Calculated properties

We ran r2SCAN on HSE06 geometries on Al on Si's site in HfSiO4 (space group I41/amd) (charge +1, spin 1, about C2 symmetry, nucleus: O with 1 Si at 1.63 Å and 2 Hf at 2.11 to 2.32 Å, 2.75 Å from the atom with the most spin, mean of 2 alike) (remark: a lower, rearranged state exists) and found that its quadrupole coupling eQVzz/h of ¹⁷O is 2.76 MHz and its net spin on the atom (in its Voronoi cell) is 0.047 electrons.